Computed values

r2SCAN+rVV10 run on In2TeS4 in I4/m, neutral Te vacancy, Te-rich finished: change of net moment = 0.0 μB